BaNiF₄ (Cmc2₁), transition: Néel / HSE06 fit to orders, Monte Carlo / Néel temperature T_N from a fit to HSE06 energies of magnetic orderings 42 K; vs measured: Néel temperature 70 K (BaMnF4 type, antiferromagnetic order below this temperature, magnetic susceptibility)